With r2SCAN, we obtain for the antiphase boundary on (1 0 0) with displacement vector 1/3[0 0 1] in C11b WSi2 (remark: not checked against measurements) an anti-phase boundary energy of 2.399 J/m².